Simulation summary

PET-OMat-S (machine-learned potential) run on MnCoPd3Ni3 (P-4m2, tetragonal) finished: shear modulus (Hill average) = 69.40 GPa, Young's modulus (Hill average) = 181.1 GPa, elastic constant C11 = 206.3 GPa, elastic constant C12 = 139.6 GPa, elastic constant C13 = 121.0 GPa, elastic constant C33 = 218.2 GPa
LDA run on MgGeN2 (P3m1), on the lattice of MgSiN2 finished: shear modulus (Hill average) = 81.61 GPa, Young's modulus (Hill average) = 216.6 GPa, elastic constant C11 = 350.1 GPa, elastic constant C12 = 158.4 GPa, elastic constant C13 = 116.0 GPa
PET-OMat-S (machine-learned potential) run on Ni2ZnPb (Fm-3m, cubic) finished: shear modulus (Hill average) = 16.11 GPa, Young's modulus (Hill average) = 46.09 GPa, elastic constant C11 = 125.6 GPa, elastic constant C12 = 103.3 GPa, elastic constant C44 = 20.61 GPa, Poisson's ratio (Hill average) = 0.431
r²SCAN run on ordered Mg0.5Zn0.5Sn2O5 (Amm2, orthorhombic) finished: shear modulus (Hill average) = 61.99 GPa, Young's modulus (Hill average) = 164.3 GPa, Poisson's ratio (Hill average) = 0.325, longitudinal speed of sound in a polycrystal = 6.433 km/s, transverse speed of sound in a polycrystal = 3.276 km/s